{"formula": "unsupported 8-cation-layer (101) slab cleaved from ferroelectric o-ZrO₂ (Pca21)", "case": "P ∥ c, NH₂⁻(ads) on the P+ face and H⁺(ads) on the P− face, 1 of each per 37 Å² cell", "xc": "r2SCAN+rVV10", "remark": "not checked against measurements", "mean nearest-neighbor cation–anion distance in cation layer 7 from the polarization's positive face [Å]": 2.140, "mean nearest-neighbor cation–anion distance in cation layer 8 from the polarization's positive face [Å]": 2.078}
{"formula": "freestanding Hf₀.₅Zr₀.₅O₂ membrane with (201) faces and 7 cation layers, derived from the antipolar orthorhombic Pbca polymorph", "case": "bare slab with cations ordered in alternating Hf and Zr planes, Miller indices for a 10.0 × 5.2 × 5.1 Å cell", "xc": "r2SCAN+rVV10", "remark": "not checked against measurements", "avg. bond length (cation layer no. 7 from the higher-vacuum-level surface) [Å]": 2.052}